Simulation summary

Formula; Symmetry; Case; experiment; Theory; Result
Hf₂TiGe₆; No. 21; -; -; PBEsol; "DOS near EF (about ±0.4 eV) 0.413 states/eV per atom; isotropic shear modulus μ (Hill approximation) 94.53 GPa; E_VRH 227.5 GPa; maximum zone-centre phonon frequency ω_max of the modelled cell 262.4 cm⁻¹; VRH Poisson's ratio 0.203; longitudinal wave velocity of the polycrystalline aggregate 5.228 km/s"
MgBaPH; No. 186; -; -; PBEsol; volume per atom 22.4 Å3/atom
VHf₂S₂Se₄; No. 156; constrained to the Hf₂ZrS₂Se₄ lattice; -; PBEsol+SOC; "DOS near EF (about ±0.2 eV) 0.446 states/eV per atom; highest spin moment of any atom 1.360 Bohr magnetons; max. abs. orbital moment on a single atom 0.031 Bohr magnetons"
LiRbTe; F-43m; -; -; PBEsol; electron band mass 0.28 m_0
BiBa₂SbO₆; No. 148; -; -; r2SCAN; maximum zone-centre phonon frequency ω_max of the modelled cell 684.5 cm⁻¹
PtLi2Cu4; I4/mmm; on the lattice of PtAu2Cu4; -; r2SCAN+SOC; DOS near EF (about ±0.2 eV) 0.318 states/eV per atom
CoPd₇; No. 225; -; -; r2SCAN+rVV10; net magnetization 0.63 μ_B/atom
face-centered cubic Ag; -; under uniaxial strain of +1.6% in the [111] direction; unstrained Ag (Fm-3m): a = 4.08 Å, density 10.492 g/cm³ (293 K, annealed); r2SCAN; "cell length a 4.115 Å; density 10.29 g cm⁻³; average nearest-neighbor distance 2.890 Å; minimum first-shell distance around Ag 2.890 Å; maximum first-shell bond length around silver 2.929 Å; average transverse strain -0.437 %"